Simulation summary

According to r2SCAN, CdHgZnTe3 [Imm2] (+1.5% biaxial strain in the (001) plane) has an a of 4.587 Å, a lattice constant b of 4.596 Å, a cell parameter along the c axis of 18.98 Å, a mass per unit volume of 6.319 g/cm³, an average nearest-neighbor distance of 2.763 Å and a distance from tellurium to the closest atom in its first coordination shell of 2.692 Å.

According to PBEsol, ordered CdS0.5Se0.5 [#123] has an a of 3.904 Å, a cell parameter along the c axis of 5.533 Å, a mass per unit volume of 6.614 g/cm³, an average nearest-neighbor distance of 2.760 Å, a distance from selenium to the closest atom in its first coordination shell of 2.760 Å and a longest Se–neighbour distance in the first coordination sphere of 2.766 Å.

According to PBE, Al2O3 (aluminium oxide) [#58] has an a of 4.708 Å, a lattice constant b of 9.707 Å, a cell parameter along the c axis of 3.024 Å, a mass per unit volume of 2.450 g/cm³, an average nearest-neighbor distance of 1.736 Å and a distance from oxygen to the closest atom in its first coordination shell of 1.686 Å. Experiment gives Al2O3 (phase not stated) a density of 3.9 g/cm³ (fiber).

According to PBE, BaSrTi2O6 (BST 50/50) [#38] has an a of 3.958 Å, a lattice constant b of 7.919 Å, a cell parameter along the c axis of 8.254 Å, a mass per unit volume of 5.349 g/cm³, an average nearest-neighbor distance of 2.074 Å and a distance from barium to the closest atom in its first coordination shell of 2.774 Å.

At the PBE level, an atomically thin sheet of ordered SnSe0.5S1.5 shows an a of 7.484 Å, an average nearest-neighbor distance of 2.625 Å, a geometric thickness (center to center of the outermost atoms) of 3.285 Å, a distance from sulfur to the closest atom in its first coordination shell of 2.607 Å and a longest S–neighbour distance in the first coordination sphere of 2.613 Å.

At the PBE level, ordered Sn0.125Ge0.125Si0.75 [#111] shows an a of 5.643 Å, a cell parameter along the c axis of 5.652 Å, a mass per unit volume of 3.320 g/cm³ and an average nearest-neighbor distance of 2.422 Å.

At the PBE level, ordered Sn0.5Si0.5O2 [#5] (biaxially strained by -1.5% in the (100) plane) shows an a of 5.341 Å, a lattice constant b of 9.287 Å, a cell parameter along the c axis of 8.867 Å, a mass per unit volume of 3.183 g/cm³, an average nearest-neighbor distance of 1.707 Å and a distance from silicon to the closest atom in its first coordination shell of 1.620 Å.

According to PBE+U, the rubidium manganese cobalt fluoride Rb3MnCo2F9 [#194] has an a of 6.074 Å and a cell parameter along the c axis of 14.88 Å.

At the PBEsol level, the scandium indium oxide ScInO3 [#148] (biaxially strained by -0.5% in the (0001) plane) shows an a of 5.429 Å, a cell parameter along the c axis of 15.26 Å, a mass per unit volume of 5.313 g/cm³, an average nearest-neighbor distance of 2.063 Å, a distance from indium to the closest atom in its first coordination shell of 2.178 Å and a longest In–neighbour distance in the first coordination sphere of 2.182 Å.

According to PBE, As2BiO10Sb [#2] has an a of 5.537 Å, a lattice constant b of 5.766 Å, a cell parameter along the c axis of 7.399 Å, a mass per unit volume of 5.120 g/cm³, an average nearest-neighbor distance of 1.801 Å and a distance from bismuth to the closest atom in its first coordination shell of 2.078 Å.

At the PBE+D3(BJ) level, AlBN2 [P-6m2] (at 1.5 GPa) shows an a of 2.863 Å, a cell parameter along the c axis of 6.512 Å, a mass per unit volume of 2.365 g/cm³, an average nearest-neighbor distance of 1.653 Å, a distance from aluminum to the closest atom in its first coordination shell of 1.653 Å and a longest Al–neighbour distance in the first coordination sphere of 1.653 Å.

According to PBE+U, B3FNi5O9 [#8] has an a of 7.480 Å, a lattice constant b of 15.59 Å, a cell parameter along the c axis of 3.075 Å and an angle between the a and c axes of the conventional cell of 99.70 deg.

At the PBEsol level, W5Co [Cmmm] (at 5 GPa) shows an a of 3.152 Å, a lattice constant b of 12.93 Å, a cell parameter along the c axis of 4.334 Å, a mass per unit volume of 18.39 g/cm³, an average nearest-neighbor distance of 2.635 Å and a distance from tungsten to the closest atom in its first coordination shell of 2.633 Å.

At the PBE level, the scandium silver carbide ScAgC2 [#129] shows an a of 3.620 Å, a cell parameter along the c axis of 7.936 Å, a mass per unit volume of 5.649 g/cm³ and an average nearest-neighbor distance of 1.809 Å.

At the PBE level, Co3NiSb12 [R-3] shows an a of 12.94 Å and a cell parameter along the c axis of 7.910 Å.

According to PBEsol, the hafnium titanium vanadium oxide HfTiV2O8 [#6] (biaxially strained by +2.4% in the (010) plane) has an a of 6.165 Å, a lattice constant b of 3.710 Å, a cell parameter along the c axis of 9.135 Å, a mass per unit volume of 3.626 g/cm³, an average nearest-neighbor distance of 1.835 Å and a distance from oxygen to the closest atom in its first coordination shell of 1.718 Å.